[r²SCAN+rVV10//rev-vdW-DF2] reaction Ru(chd)(CO)3* + O* → Ru(cyclo[CH2CHCHCHCHCH])(CO)3* + OH* on Ru(10-15) precovered with 5.9 O per nm², 1.69 nm² cell, chd: 1,3-cyclohexadiene (remark: the same calculation in rev-vdW-DF2 missed its lab check on clean surfaces' barriers; a ligand is bound by another atom than usual; the layer rearranges into a higher form than its reference, and a lower one may exist; an adsorbed state may be short-lived; the search may have missed a lower arrangement of the layer): activation barrier from the separately adsorbed reactants = 1.23 eV
[optB88-vdW//rev-vdW-DF2] the reaction C2H5* + O* → CH3CH* + OH* on Ir(100) (remark: the same calculation in rev-vdW-DF2 missed its lab check): activation barrier from the separately adsorbed reactants = 0.73 eV